DFT results

With revPBE+D3(BJ), we obtain for the (010) surface of MgZnO2 in Pmc21 (11.2 Å film) an ionization potential of 5.03 eV.